First-principles data

[HSE12s] Cu2ZnTiS4 (space group I-4): volume = 19 A^3/atom